Calculated properties

Calculations on Al-doped tetragonal (P42/nmc) Hf0.5Zr0.5O2 with Al on 18.8% of cation sites and compensating vacancies on 4.69% of O sites (stress-free, one quasi-random Hf13Zr13Al6O61 cell) with r2SCAN+rVV10 (remark: not checked against measurements; the tetragonal cell is distorted, and is tetragonal only on average) yield a shortest edge of the pseudocubic cell of 5.004 Å, a middle edge of the pseudocubic cell of 5.029 Å and a longest edge of the pseudocubic cell of 5.143 Å.
With r2SCAN+rVV10//rev-vdW-DF2, we obtain for Ti(C2H5)F3* + H* → TiF3* + C2H6* on γ-TiAl(110) (Al termination) (remark: the same calculation in rev-vdW-DF2 missed its lab check; a much lower path may exist; the slab's lower magnetic state isn't used) an activation barrier from the separately adsorbed reactants of 1.33 eV.
Calculations on the gas-phase dissociative electron attachment e⁻ + IrCp(cod) → Ir(cod) + Cp⁻ (cod: 1,5-cyclooctadiene) with r2SCAN-D4//ωB97X-D3(BJ) (remark: not checked against measurements) yield a thermochemical threshold energy at 0 K of 3.08 eV.
Calculations on decohesion at a (111) layer of antimony atoms substituting for silicon in Si (Fd-3m, no. 227) (1.95 Sb per nm² or 1 per 4 primitive cells of the plane, neutral cell, cut between atomic planes 2.36 Å apart) with r2SCAN meta-GGA yield a rigid separation energy (at a rigid opening of 2.2 Å) of 2.567 J/m² and a rigid separation energy (rigidly separated, far apart) of 2.682 J/m².
Calculations on an In atom (bonded to 5 O; 3.93 Å from the defect) at an O vacancy holding two H (charge +2; as one H on metal and a hydroxyl; the missing O was bonded to 1 In, 1 Ga and 2 Zn; nearest metals Ga at 1.8 Å, Zn at 2.1 Å, In at 2.5 Å, Zn at 2.9 Å and Zn at 3.5 Å) in amorphous In-Ga-Zn oxide (In:Ga:Zn = 4:2:3) with LAK on r2SCAN geometries (remark: such values missed their lab check, which had only other elements; a learned potential made the glass) yield a quadrupole coupling C_Q of ¹¹⁵In of 234 MHz.
Calculations on an Al atom (bonded to 4 O at 1.74 to 1.79 Å; 2.2 Å from the defect's centre; 4.8 Å into the amorphous Al2O3 from the interface at the Ga face (0001) of Al0.25Ga0.75N) at an O vacancy (charge +2; 3.9 Å into the amorphous Al2O3 from the interface at the N face (000-1) of Al0.25Ga0.75N) in a stack of Al2O3 on Al0.25Ga0.75N(0001) with HSE06 hybrid DFT (remark: one small model of the interface; the glass has partly ordered; includes a wider rearrangement of the stack; atoms move off their sites) yield an intrinsic-atomic-orbital (IAO) charge of Al (ground state) of 1.32 e.
With r2SCAN with semicore states, we obtain for an O atom (bonded to 1 In and 2 Ga at 1.81 to 2.16 Å) in amorphous oxide of In and Ga in the atomic ratio 1:1 (defect-free, quenched sample 3) (remark: such values missed their lab check; a learned potential made the glass) a quadrupole coupling C_Q of ¹⁷O of 4.22 MHz.
Calculations on H2 adsorbed on AlN(0001), with NH2 on three in four of the top Al atoms and NH3 on the rest, carrying the product of Ru(tmm)(CO)3 → Ru(tmm)(CO)2* + CO (1.00 nm² cell) with r2SCAN+rVV10 (remark: not checked against measurements; the polar slab has an unscreened field; the precursor's own reaction is doubtful) yield a molecular adsorption energy (negative if bound) of -0.08 eV.